Calculated properties

Cl1 Na2 O8 P1 (space group P3, No. 143), +3% uniaxial strain along [0001] by MACE-MPA-0 (machine-learned potential) => average volume per atom 25.1 Å³/atom
Ga2 Nb1 Sb2 Sc1 (space group Amm2, No. 38), +0.8% biaxial strain in the (001) plane by PET-MAD-S 1.6 (machine-learned potential) => average volume per atom 20.1 Å³/atom